DFT results

When SrTeS₃ (Pnma) is calculated with r2SCAN+rVV10, the E(VB) − E(VB−1) is 0.00 eV.
When GaAlTe3 (Cc) is calculated with r2SCAN+rVV10, the E(VB) − E(VB−1) is 0.12 eV.
When morinite (NaCa₂Al₂(PO₄)₂(OH)F₄·2H₂O) is calculated with r2SCAN, the E(VB) − E(VB−1) is 0.00 eV.
When KAgZnS₂ (Cmme) is calculated with r2SCAN+rVV10, the E(VB) − E(VB−1) is 0.81 eV.
We ran r2SCAN on NaReF₈ (P4/nmm) and found that its E(VB) − E(VB−1) is 0.06 eV.
We ran r2SCAN+rVV10 on CsTiSe₃ (P1̄) and found that its E(VB) − E(VB−1) is 0.25 eV.
When Ba₃In₂O₅F₂ (I4/mmm) is calculated with r2SCAN, the E(VB) − E(VB−1) is 0.00 eV.
When AgTaTeO₆ (P3̄1c) is calculated with r2SCAN, the E(VB) − E(VB−1) is 0.03 eV.
We ran r2SCAN on Be₃(AsO₄)₂·2H₂O (C2/c) and found that its E(VB) − E(VB−1) is 0.02 eV.
We ran r2SCAN+rVV10 on CsRbPdSe2 (Imm2) and found that its E(VB) − E(VB−1) is 0.36 eV.
We ran r2SCAN+rVV10 on NaAgCa₂Br₆ (R3) and found that its E(VB) − E(VB−1) is 0.00 eV.
We ran r2SCAN+rVV10 on NbC₂H₆SeCl₅ (Cmc2₁) and found that its E(VB) − E(VB−1) is 0.00 eV.
We ran r2SCAN+rVV10 on Rb₂PbCe₂S₆ (C2/m) and found that its E(VB) − E(VB−1) is 0.47 eV.
When Cs₂SnSeS₂ (C2/m) is calculated with r2SCAN+rVV10, the E(VB) − E(VB−1) is 0.04 eV.
When SrCaGe₂O₆ (C2/c) is calculated with r2SCAN, the E(VB) − E(VB−1) is 0.17 eV.
We ran r2SCAN+rVV10 on KAgSn₂Cl₆ (P1) and found that its E(VB) − E(VB−1) is 0.34 eV.
When NaCeVO₅ (C2/c) is calculated with r2SCAN, the E(VB) − E(VB−1) is 0.38 eV.
When AgCu3O2 (R-3m) is calculated with r2SCAN, the E(VB) − E(VB−1) is 0.00 eV.
We ran r2SCAN on Fr₂RbIrF₆ (Fm3̄m) and found that its E(VB) − E(VB−1) is 0.00 eV.
We ran r2SCAN+rVV10 on GaSi2HS (R3m) and found that its E(VB) − E(VB−1) is 0.00 eV.
We ran r2SCAN on Sr5V3O12F (P63/m) and found that its E(VB) − E(VB−1) is 0.00 eV.
We ran r2SCAN+rVV10 on Cd₃AsI₃ (Pm) and found that its E(VB) − E(VB−1) is 0.16 eV.
When ScTa(PO₄)₂(SO₄) (Cc) is calculated with r2SCAN, the E(VB) − E(VB−1) is 0.21 eV.
When Cd₃Ga₂Te₆ (C2) is calculated with r2SCAN+rVV10, the E(VB) − E(VB−1) is 0.01 eV.